Computed values

## ordered BaZr0.5Ti0.5S3 (Pc)
r2SCAN results
effective static dielectric constant seen by a point charge: 126.8

## RaPb2TeSe2 (Cmcm)
r2SCAN+rVV10 results
effective static dielectric constant seen by a point charge: 61.4

## Mg6SeS5 (C2/m)
r2SCAN results
effective static dielectric constant seen by a point charge: 15.3

## Bi3 La1 S6 (P21/m)
r2SCAN+rVV10 results
effective static dielectric constant seen by a point charge: 33.8

## Cu10 Li12 Te11 (C2)
r2SCAN+rVV10 results
effective static dielectric constant seen by a point charge: 15.0

## MgAl2SiC3 (Pmn21)
r2SCAN results
effective static dielectric constant seen by a point charge: 20.2

## Cu2 Pb6 S7 (R-3)
r2SCAN results
effective static dielectric constant seen by a point charge: 142.9

## ordered In0.5Ga0.5S (Pmn21)
r2SCAN results
effective static dielectric constant seen by a point charge: 12.3